Computed values

Calculations on the reaction O-Sb(NMe2)2* + H2S → O-Sb(NMe2)(SH)* + HNMe2 (co-reactant's ligand exchange; following O-H* + Sb(NMe2)3 → O-Sb(NMe2)2* + HNMe2; the grafted Sb is bonded to one O of the surface) on α-cristobalite SiO$_2$(101) with 4.9 Q3 silanols (single Si-OH) per nm² (lateral cell area of 1.63 nm²) with transition-state theory on ωB97M-V//r2SCAN+rVV10 (remark: r2SCAN+rVV10 missed its lab check on barriers) yield a log10 of the rate of crossing the barrier in s⁻¹ (from the gas at 1 Torr, per free site, 100 °C) of 0.6, a log10 of the rate of crossing the barrier in s⁻¹ (from the gas at 1 Torr, per free site, 200 °C) of 0.8, a log10 of the rate of crossing the barrier in s⁻¹ (from the gas at 1 Torr, per free site, 300 °C) of 1.0, a log10 of the rate of crossing the barrier in s⁻¹ (from the gas at 1 Torr, per free site, 400 °C) of 1.1, a log10 of the rate constant of crossing the barrier in s⁻¹ (from the adsorbed state, 100 °C) of 6.4 and a log10 of the rate constant of crossing the barrier in s⁻¹ (from the adsorbed state, 200 °C) of 7.5.